{"formula": "tetragonal ZnS (zinc sulfide)", "sg": "#119", "case": "under -1% of biaxial strain in the (001) plane", "xc": "DFT-PBEsol", "lattice constant a [Å]": 3.751, "lattice constant c [Å]": 5.415}